DFT results

formula; symmetry; system; method; result
ordered ZrIn0.5Al0.5; Cmmm; -; HSE06 hybrid DFT; "DOS within ~0.2 eV of E_F 0.501 states/eV per atom; average band velocity magnitude at E_F 5.356 10⁵ m/s"
AgLa2Y; P4mm; on the lattice of MgLa2Y; r2SCAN meta-GGA; "DOS within ~0.2 eV of E_F 1.390 states/eV per atom; average band velocity magnitude at E_F 2.781 10⁵ m/s; unscreened plasma energy averaged over polarisation directions 3.663 eV; intraband plasma frequency ω_p (E ∥ ab) 3.893 eV; intraband plasma frequency ω_p (E ∥ c) 3.151 eV; product of resistivity and electron mean free path, averaged over directions 13.25 10⁻¹⁶ Ω m²"